Relaxed structures from a DFT study of Pt on Zn's site in MgZnSe2 (P-4m2)

They can include metastable forms and reference structures, such as a clean host or a free molecule. Learned potentials proposed many of the starting structures, and made any amorphous part.

A periodic cell (Mg12PtSe24Zn11, charge +3, net moment 1 μB), relaxed in HSE06:
48
Lattice="-4.0806 -8.1612 -5.8158 4.0806 -8.1612 5.8158 -8.1612 4.0806 5.8158" pbc="T T T"
Zn -6.363 -6.102 -2.713
Se -2.075 -8.115 -1.709
Se -2.063 -4.14 -1.706
Se -2.052 -12.244 -1.511
Se -6.146 -8.206 -1.543
Se -6.159 -4.016 -1.489
Mg -8.136 -8.198 0.049
Mg -4.175 -8.143 0.017
Mg -8.182 -4.127 0.033
Mg -4.158 -4.147 0.026
Se -4.076 -10.183 1.493
Se -0.067 -10.173 1.489
Se -8.104 -6.137 1.546
Se -4.055 -6.148 1.528
Se -0.024 -6.138 1.524
Se -4.045 -2.072 1.468
Se -0.045 -2.081 1.463
Se -0.119 -14.266 1.695
Se -8.067 -2.032 1.738
Zn -10.206 -6.304 2.713
Pt -10.218 -2.046 2.771
Zn -6.104 -10.196 2.897
Zn -2.094 -10.152 2.911
Zn -6.064 -6.174 2.942
Zn -2.043 -6.136 2.943
Zn -2.044 -2.096 2.91
Zn -5.852 -2.067 3.086
Se -6.104 -12.201 4.335
Se -6.1 -8.2 4.335
Se -2.05 -8.17 4.329
Se 2.021 -8.165 4.318
Se -6.082 -4.133 4.317
Se -2.042 -4.097 4.289
Se -6.073 0.015 4.304
Mg -8.15 -8.097 5.774
Mg -4.075 -8.091 5.819
Mg -0.026 -8.149 5.837
Mg -4.036 -4.079 5.841
Mg -0.029 -4.059 5.814
Mg -8.112 -4.039 5.794
Mg -8.1 -0.073 5.795
Mg -8.153 4.033 5.784
Se -0.016 -6.097 7.33
Se -4.041 -6.114 7.38
Se -4.075 -2.06 7.372
Zn -6.144 -5.945 8.541
Zn -6.125 -2.049 8.685
Zn -2.011 -6.081 8.777

A periodic cell (Mg12PtSe24Zn11, charge +1, net moment 1 μB), relaxed in HSE06:
48
Lattice="-4.0806 -8.1612 -5.8158 4.0806 -8.1612 5.8158 -8.1612 4.0806 5.8158" pbc="T T T"
Mg -4.117 -8.14 -5.755
Zn -6.371 -6.103 -2.753
Se -2.055 -8.133 -1.75
Se -2.086 -4.12 -1.74
Se -2.036 -12.261 -1.506
Se -6.154 -8.209 -1.526
Se -6.207 -4.021 -1.472
Mg -4.084 -8.141 -0.078
Mg -4.107 -4.139 -0.066
Mg -4.088 -12.23 0.01
Mg -0.01 -12.24 0.048
Mg -8.133 -8.201 0.061
Mg -8.183 -4.068 0.125
Se 0.008 -2.107 1.441
Se -4.092 -10.163 1.488
Se -0.073 -10.14 1.468
Se -4.053 -6.145 1.488
Se -0.017 -6.139 1.473
Se -3.986 -2.084 1.453
Se -8.09 -6.154 1.556
Se -0.22 -14.263 1.711
Se -7.965 -2.034 1.744
Pt -10.218 -2.038 2.62
Zn -10.188 -6.241 2.8
Zn -6.1 -10.194 2.941
Zn -2.086 -10.168 2.905
Zn -6.048 -6.172 2.949
Zn -2.031 -6.137 2.902
Zn 2.019 -6.131 2.883
Zn -1.985 -2.075 2.882
Zn -5.849 -2.067 3.023
Se -2.067 -8.16 4.322
Se 2.018 -8.149 4.32
Se -6.039 -4.126 4.325
Se -2.016 -4.095 4.276
Se -6.064 -0.001 4.33
Se -6.127 -12.195 4.398
Se -6.098 -8.193 4.386
Mg -8.164 -4.044 5.701
Mg -8.186 -0.068 5.707
Mg -0.029 -8.146 5.835
Mg -4.01 -4.091 5.85
Mg -4.058 -8.162 5.909
Se -4.079 -6.106 7.388
Se -0.099 -6.102 7.356
Se -4.065 -2.068 7.387
Zn -6.18 -6.01 8.626
Zn -2.076 -6.085 8.818

A periodic cell (Mg12PtSe24Zn11, charge +4), relaxed in DD-RSH-CAM with forces of up to 0.14 eV/Å left:
48
Lattice="-4.0806 -8.1612 -5.8158 4.0806 -8.1612 5.8158 -8.1612 4.0806 5.8158" pbc="T T T"
Pt -2.063 -6.124 -2.933
Zn -6.321 -6.091 -2.693
Se -2.107 -8.133 -1.712
Se -2.035 -4.109 -1.713
Se -2.054 -12.248 -1.49
Se -6.145 -8.204 -1.548
Se -6.126 -4.005 -1.478
Mg -8.141 -8.191 0.042
Mg -8.171 -4.155 -0.003
Mg -4.229 -8.149 0.065
Mg -4.166 -4.139 0.061
Se -4.061 -10.192 1.475
Se -0.056 -10.179 1.491
Se -8.117 -6.13 1.525
Se -4.05 -6.143 1.516
Se -0.038 -6.133 1.519
Se -4.104 -2.059 1.461
Se -0.082 -2.071 1.458
Se -0.003 -14.268 1.668
Se -8.191 -2.014 1.716
Zn -10.223 -6.346 2.686
Zn -6.103 -10.19 2.866
Zn -2.089 -10.142 2.912
Zn -6.073 -6.173 2.926
Zn -2.085 -2.107 2.918
Zn -2.051 -6.139 2.961
Zn -5.889 -2.065 3.118
Se -6.077 -12.19 4.321
Se -6.099 -8.201 4.323
Se 2.034 -8.153 4.341
Se -6.126 -4.138 4.323
Se -2.062 -4.098 4.307
Se -6.081 0.038 4.292
Se -2.041 -8.176 4.352
Mg -8.133 -8.052 5.738
Mg -8.116 3.994 5.741
Mg -0.018 -8.146 5.832
Mg -4.084 -8.034 5.774
Mg -4.061 -4.063 5.827
Mg -8.109 -4.042 5.833
Mg -0.041 -4.049 5.799
Mg -8.058 -0.064 5.832
Se 0.062 -6.089 7.297
Se -4.082 -2.05 7.342
Se -4.004 -6.1 7.357
Zn -6.113 -5.892 8.512
Zn -1.96 -6.062 8.748
Zn -6.124 -2.044 8.672

A periodic cell (Mg12PtSe24Zn11, charge +3, net moment 1 μB), relaxed in DD-RSH-CAM:
48
Lattice="-4.0806 -8.1612 -5.8158 4.0806 -8.1612 5.8158 -8.1612 4.0806 5.8158" pbc="T T T"
Zn -6.369 -6.1 -2.701
Se -2.072 -8.083 -1.7
Se -2.062 -4.173 -1.697
Se -2.051 -12.238 -1.495
Se -6.148 -8.21 -1.53
Se -6.162 -4.008 -1.47
Mg -8.136 -8.199 0.048
Mg -4.181 -8.139 0.016
Mg -4.163 -4.152 0.028
Mg -8.183 -4.132 0.036
Se -4.049 -2.074 1.447
Se -0.051 -2.085 1.444
Se -4.074 -10.179 1.472
Se -0.072 -10.17 1.471
Se -8.102 -6.139 1.531
Se -4.053 -6.149 1.514
Se -0.026 -6.138 1.51
Se -0.113 -14.267 1.686
Se -8.077 -2.032 1.731
Zn -10.208 -6.299 2.709
Pt -10.221 -2.046 2.757
Zn -6.103 -10.195 2.891
Zn -2.095 -10.149 2.91
Zn -6.064 -6.178 2.942
Zn -2.043 -6.138 2.948
Zn -2.049 -2.099 2.907
Zn -5.846 -2.068 3.093
Se -2.052 -8.173 4.349
Se 2.021 -8.169 4.335
Se -6.08 -4.138 4.332
Se -2.042 -4.098 4.305
Se -6.071 0.019 4.318
Se -6.102 -12.195 4.352
Se -6.099 -8.205 4.352
Mg -8.15 -8.092 5.773
Mg -4.076 -8.085 5.822
Mg -0.025 -8.148 5.838
Mg -4.035 -4.081 5.843
Mg -0.029 -4.059 5.812
Mg -8.105 -4.035 5.795
Mg -8.092 -0.077 5.796
Mg -8.153 4.028 5.782
Se -0.008 -6.095 7.314
Se -4.037 -6.114 7.367
Se -4.077 -2.06 7.355
Zn -6.145 -5.949 8.538
Zn -6.126 -2.049 8.688
Zn -2.007 -6.077 8.775

A periodic cell (Mg12PtSe24Zn11, charge +2, net moment 2 μB), relaxed in DD-RSH-CAM:
48
Lattice="-4.0806 -8.1612 -5.8158 4.0806 -8.1612 5.8158 -8.1612 4.0806 5.8158" pbc="T T T"
Pt -2.06 -6.117 -2.919
Zn -6.309 -6.098 -2.735
Se -2.069 -8.215 -1.719
Se -2.071 -4.025 -1.707
Se -2.034 -12.269 -1.483
Se -6.138 -8.206 -1.528
Se -6.173 -4.014 -1.461
Mg -8.135 -8.198 0.029
Mg -4.128 -8.157 -0.025
Mg -4.124 -4.121 -0.013
Mg -8.19 -4.103 0.07
Se -0.037 -2.093 1.438
Se -4.079 -10.178 1.48
Se -0.065 -10.148 1.466
Se -8.103 -6.154 1.517
Se -4.049 -6.143 1.477
Se -0.025 -6.135 1.471
Se -4.06 -2.065 1.453
Se -0.068 -14.262 1.68
Se -8.123 -2.025 1.704
Zn -10.202 -6.324 2.739
Zn -6.108 -10.19 2.906
Zn -2.084 -10.156 2.912
Zn -6.061 -6.165 2.922
Zn -2.038 -6.137 2.918
Zn -2.04 -2.084 2.889
Zn -5.92 -2.056 3.045
Se -2.063 -8.162 4.347
Se 2.033 -8.13 4.346
Se -6.078 -4.124 4.319
Se -2.029 -4.095 4.29
Se -6.08 0.019 4.318
Se -6.107 -12.198 4.36
Se -6.098 -8.184 4.352
Mg -8.144 -4.048 5.746
Mg -8.14 -8.113 5.815
Mg -0.022 -8.14 5.832
Mg -4.033 -4.069 5.824
Mg -0.017 -4.062 5.813
Mg -8.142 -0.055 5.751
Mg -8.15 4.061 5.824
Mg -4.085 -8.105 5.858
Se -0.007 -6.094 7.327
Se -4.074 -2.055 7.348
Se -4.041 -6.086 7.352
Zn -6.143 -5.914 8.566
Zn -6.134 -2.044 8.689
Zn -2.018 -6.076 8.773

A periodic cell (Mg12PtSe24Zn11, charge +1, net moment 3 μB), relaxed in DD-RSH-CAM:
48
Lattice="-4.0806 -8.1612 -5.8158 4.0806 -8.1612 5.8158 -8.1612 4.0806 5.8158" pbc="T T T"
Zn -6.169 -6.115 -2.853
Pt -2.046 -6.119 -2.905
Se -2.038 -12.241 -1.499
Se -6.125 -8.173 -1.514
Se -2.049 -8.175 -1.532
Se -6.13 -4.06 -1.497
Se -2.048 -4.064 -1.529
Mg -4.119 -8.152 0.015
Mg -8.178 -4.109 -0.008
Mg -4.116 -4.099 0.021
Se -0.01 -14.276 1.52
Se -4.075 -10.196 1.495
Se -0.021 -10.19 1.499
Se -8.148 -6.126 1.505
Se -4.071 -6.127 1.513
Se -0.006 -6.124 1.517
Se -8.158 -2.037 1.528
Se -4.087 -2.046 1.495
Se -0.021 -2.05 1.492
Zn -10.204 -6.179 2.844
Zn -6.118 -10.198 2.891
Zn -2.057 -10.184 2.911
Zn -6.11 -6.128 2.91
Zn -2.041 -6.125 2.926
Zn -2.051 -2.057 2.911
Zn -6.07 -2.043 2.961
Se -6.116 -12.231 4.301
Se -6.115 -8.168 4.303
Se -2.046 -8.165 4.327
Se 2.038 -8.159 4.323
Se -6.115 -4.093 4.312
Se -2.04 -4.083 4.31
Se -6.115 0.01 4.309
Mg -0.007 -8.157 5.824
Mg -8.144 -8.123 5.792
Mg -4.093 -8.123 5.807
Mg -8.134 -4.061 5.822
Mg -4.071 -4.075 5.818
Mg -0.006 -4.074 5.813
Mg -8.132 -0.023 5.824
Mg -4.076 -0.01 5.82
Mg -8.145 4.052 5.794
Se -4.068 -6.112 7.328
Se 0.013 -6.113 7.318
Se -4.083 -2.042 7.324
Zn -6.125 -6.059 8.666
Zn -2.024 -6.112 8.725
Zn -6.115 -2.04 8.719

A periodic cell (Mg12PtSe24Zn11, net moment 2 μB), relaxed in DD-RSH-CAM:
48
Lattice="-4.0806 -8.1612 -5.8158 4.0806 -8.1612 5.8158 -8.1612 4.0806 5.8158" pbc="T T T"
Zn -6.283 -6.118 -2.837
Se -2.043 -8.084 -1.607
Se -2.057 -4.154 -1.603
Se -2.052 -12.228 -1.517
Se -6.141 -8.183 -1.495
Se -6.157 -4.057 -1.494
Mg -4.079 -12.234 0.009
Mg -0.027 -12.245 0.013
Mg -4.063 -8.135 -0.048
Mg -4.077 -4.118 -0.046
Mg -8.143 -8.167 0.055
Mg -8.152 -4.059 0.065
Se -0.225 -14.276 1.533
Se -4.089 -10.174 1.486
Se -0.038 -10.172 1.47
Se -8.123 -6.12 1.539
Se -4.072 -6.128 1.501
Se -0.003 -6.122 1.486
Se -3.998 -2.069 1.468
Se 0.017 -2.066 1.464
Se -7.956 -2.029 1.576
Pt -10.22 -2.035 2.594
Zn -6.102 -10.195 2.937
Zn -2.06 -10.188 2.898
Zn 1.99 -10.209 2.891
Zn -10.197 -6.109 2.887
Zn -6.083 -6.138 2.943
Zn -2.03 -6.121 2.902
Zn 2.028 -6.123 2.906
Zn -1.989 -2.052 2.899
Zn -5.943 -2.049 2.975
Se -2.047 -8.155 4.309
Se 2.012 -8.171 4.304
Se -6.069 -4.097 4.343
Se -2.029 -4.084 4.31
Se -6.081 0.003 4.345
Se -6.122 -12.215 4.373
Se -6.107 -8.174 4.368
Mg -0.016 -8.158 5.827
Mg 4.039 -8.148 5.832
Mg -8.173 -4.052 5.756
Mg -8.184 -0.031 5.757
Mg -4.051 -8.164 5.863
Mg -4.041 -4.089 5.854
Se -0.093 -6.112 7.329
Se -4.098 -6.119 7.36
Se -4.067 -2.05 7.36
Zn -2.084 -6.104 8.785

A periodic cell (Mg12PtSe24Zn11, charge -1, net moment 1 μB), relaxed in DD-RSH-CAM with forces of up to 0.18 eV/Å left:
48
Lattice="-4.0806 -8.1612 -5.8158 4.0806 -8.1612 5.8158 -8.1612 4.0806 5.8158" pbc="T T T"
Zn -2.036 -10.171 -2.82
Zn -6.251 -6.122 -2.805
Se -2.038 -4.163 -1.695
Se -2.043 -8.099 -1.594
Se -1.994 -12.25 -1.49
Se -6.121 -8.198 -1.469
Se -6.165 -4.058 -1.473
Mg -3.987 -8.188 -0.054
Mg -0.08 -8.175 -0.074
Mg -4.02 -4.119 -0.112
Mg -0.066 -4.125 -0.092
Mg -4.03 -12.258 0.011
Mg -8.142 -8.15 0.058
Mg -8.184 -4.032 0.08
Mg -0.05 0.008 0.059
Se -0.263 -14.262 1.497
Se -4.103 -10.209 1.509
Se -0.029 -10.16 1.513
Se -8.156 -6.103 1.53
Se -4.055 -6.122 1.456
Se 0.005 -6.133 1.468
Se -3.99 -2.09 1.47
Se 0.049 -2.097 1.466
Se -7.879 -1.988 1.507
Pt -10.195 -1.645 2.111
Zn -6.128 -10.191 2.926
Zn -2.066 -10.175 2.922
Zn 1.991 -10.184 2.941
Zn -6.082 -6.081 2.867
Zn -2.024 -6.13 2.886
Zn 2.015 -6.113 2.924
Zn -1.961 -2.047 2.883
Zn -5.943 -2.04 2.99
Se -6.129 -8.123 4.279
Se -2.111 -8.13 4.329
Se 1.996 -8.146 4.338
Se -6.085 -4.091 4.348
Se -1.996 -4.086 4.308
Se -6.151 -12.205 4.377
Se -6.088 0.016 4.353
Mg -0.063 -8.172 5.83
Mg -4.034 -4.079 5.823
Mg -8.093 -8.166 5.892
Mg -4.185 -8.149 5.903
Se -4.089 -2.05 7.343
Se -4.112 -6.073 7.362
Se -0.082 -6.13 7.353
Zn -2.094 -6.095 8.775

A periodic cell (Mg12PtSe24Zn11, charge -2), relaxed in DD-RSH-CAM:
48
Lattice="-4.0806 -8.1612 -5.8158 4.0806 -8.1612 5.8158 -8.1612 4.0806 5.8158" pbc="T T T"
Zn -2.001 -10.162 -2.765
Zn -6.172 -6.066 -2.761
Se -2.006 -8.072 -1.567
Se -1.93 -12.258 -1.452
Se -2.092 -4.131 -1.548
Se -6.112 -8.165 -1.434
Se -6.282 -4.046 -1.39
Mg -4.085 -4.013 -0.06
Mg -3.991 -12.263 0.012
Mg -0.076 -8.2 -0.008
Mg -3.963 -8.142 -0.044
Mg -12.222 -4.072 0.025
Mg -0.135 -4.071 -0.017
Mg -8.155 -8.092 0.061
Mg -8.498 -3.881 0.138
Se -7.671 -1.969 1.448
Se -0.225 -14.331 1.479
Se -4.074 -10.196 1.484
Se -0.015 -10.225 1.534
Se -4.05 -6.07 1.46
Se 0.01 -6.128 1.505
Se -8.198 -6.029 1.497
Se 0.076 -2.055 1.53
Pt -10.055 -1.954 1.623
Se -4.012 -2.028 1.571
Zn -6.138 -10.19 2.845
Zn -6.113 -6.013 2.798
Zn -2.03 -6.141 2.91
Zn -1.949 -2.013 2.913
Zn -2.057 -10.219 2.958
Zn 1.998 -10.242 3.007
Zn 2.03 -6.114 2.95
Zn -5.952 -2.012 3.13
Se -6.149 -8.086 4.133
Se -6.218 -12.264 4.183
Se 2.004 -8.156 4.34
Se -2.139 -8.143 4.34
Se -1.976 -4.081 4.326
Se -6.09 -4.111 4.39
Se -6.131 0.067 4.414
Mg -0.064 -8.179 5.825
Mg -4.024 -4.114 5.834
Mg -7.947 -8.255 5.913
Mg -4.325 -8.246 5.875
Se -4.153 -6.143 7.315
Se -0.011 -6.141 7.344
Se -4.117 -2.036 7.288
Zn -2.096 -6.174 8.66

A periodic cell (Mg12PtSe24Zn11, charge +1, net moment 1 μB), relaxed in DD-RSH-CAM:
48
Lattice="-4.0806 -8.1612 -5.8158 4.0806 -8.1612 5.8158 -8.1612 4.0806 5.8158" pbc="T T T"
Mg -4.121 -8.141 -5.757
Zn -6.381 -6.104 -2.741
Se -2.054 -8.111 -1.75
Se -2.083 -4.141 -1.74
Se -2.039 -12.256 -1.492
Se -6.155 -8.214 -1.509
Se -6.205 -4.016 -1.456
Mg -4.08 -8.138 -0.083
Mg -4.102 -4.146 -0.07
Mg -4.088 -12.227 0.009
Mg -0.017 -12.241 0.047
Mg -8.131 -8.2 0.067
Mg -8.176 -4.066 0.13
Se -0.076 -10.138 1.448
Se -3.987 -2.09 1.431
Se 0.001 -2.109 1.422
Se -4.092 -10.158 1.471
Se -8.089 -6.153 1.545
Se -4.056 -6.148 1.476
Se -0.017 -6.138 1.46
Se -0.234 -14.263 1.7
Se -7.956 -2.032 1.739
Pt -10.22 -2.037 2.583
Zn -10.193 -6.234 2.799
Zn -6.098 -10.192 2.943
Zn -2.086 -10.166 2.903
Zn -2.032 -6.138 2.903
Zn 2.019 -6.131 2.888
Zn -1.989 -2.08 2.881
Zn -6.05 -6.175 2.954
Zn -5.838 -2.068 3.032
Se -2.068 -8.161 4.339
Se 2.016 -8.153 4.335
Se -6.037 -4.129 4.344
Se -2.019 -4.097 4.293
Se -6.059 0.002 4.347
Se -6.123 -12.191 4.419
Se -6.096 -8.196 4.409
Mg -8.165 -4.04 5.698
Mg -8.184 -0.072 5.703
Mg -0.029 -8.147 5.836
Mg -4.054 -8.161 5.913
Mg -4.011 -4.092 5.855
Se -0.097 -6.1 7.339
Se -4.074 -6.106 7.378
Se -4.064 -2.069 7.376
Zn -6.181 -6.015 8.624
Zn -2.073 -6.08 8.822
